Crystal & System & Method & Remark & Quadrupole coupling C_Q of ¹¹⁵In [MHz] \\
\hline
a-InGaZnO$_{4}$ obtained at a quenching rate of 3 K ps⁻¹ & In atom (bonded to 5 O; 2.18 Å from the defect) at an O vacancy holding one H (charge +1; as H on metal; the missing O was bonded to 2 In, 1 Ga and 1 Zn; nearest metals Ga at 1.6 Å, Zn at 2.0 Å, In at 2.2 Å, In at 2.6 Å and Zn at 3.3 Å) & HSE06 on r²SCAN geometries & such values missed their lab check, which had only other elements; a learned potential made the glass & 224 \\